DFT results

Q: What does r2SCAN+rVV10 give for the band of the rock of CH3 bonded to N (mixed with the rock of CH3 bonded to C; the lower in wavenumber of 2 such; 4 modes per cell) at the reacting site after the step O-H* + O-Hf(NEtMe)3* → (O)2Hf(NEtMe)2* + HNEtMe (earlier: Hf(NEtMe)4 binds at O-H and loses NEtMe as HNEtMe) on a-SiO$_2$ with 4.1 surface OH sites per nm² (1.5 nm² per periodic cell) (remark: one small patch, and a learned potential made the glass; the product may have lower forms)?
A: The share of the named motion in the band is 50 %.

Q: What does r2SCAN+rVV10 give for the band of the bend of OH bonded to Si (mixed with the rock of CH3 bonded to N; one mode per cell) at the reacting site after the step O-H* + Hf(NEtMe)4 → O-Hf(NEtMe)3* + HNEtMe on dimerized Si(100)-(2×1) slab with one Si–OH and one Si–H bond per dimer (all Si–OH on the same side of the row) (1.2 nm² per periodic cell) (remark: the product may have lower forms)?
A: The share of the named motion in the band is 66 %.

Q: What does r2SCAN+rVV10 give for the band of the skeletal bend at N bonded to two C and two Hf (mixed with the rock of CH3 bonded to N; the higher in wavenumber of 2 such; one mode per cell) at the reacting site after the step SiMe3(NMe2) → SiMe3* + NMe2* on clean monoclinic HfO$_2$($\bar{1}$11) surface (1.3 nm² per periodic cell) (remark: the product may have lower forms)?
A: The share of the named motion in the band is 59 %.

Task: estimate the r2SCAN+rVV10 result for the band of the skeletal bend at C bonded to Mo and O (mixed with the skeletal bend at Mo bonded to five C and N; the lower in wavenumber of 2 such; one mode per cell) at the reacting site after the step Mo(CO)6 → Mo(CO)5* + CO on β-Si$_3$N$_4$(0001) with 6.0 NH$_2$/nm² and 6.0 NH/nm² (1.5 nm² per periodic cell) (remark: the product may have lower forms).
Answer: share of the named motion in the band 61 %